DFT results

When the aqueous cleavage of the B-N bond of B(NH2)2-NHB(NH2)2 (a cluster model of boron nitride) by HF (3 further explicit waters, etchant at 1 mol/L, associative path) is calculated with B3LYP-D4/C-PCM (remark: this method missed its lab check; probably overstates the barrier, as another protonated group would leave first), the Gibbs energy rise at 25 °C (between the two points that set ωB97M-V's barrier) is 31.9 kJ/mol. We ran r2SCAN with semicore states on an O atom (bonded to 1 In and 3 Zn at 1.97 to 2.28 Å) in amorphous 2:1:3 indium-gallium-zinc oxide (quenched, defect-free, sample ID 5) (remark: such values missed their lab check; a learned potential made the glass) and found that its quadrupole coupling C_Q of ¹⁷O is -1.24 MHz.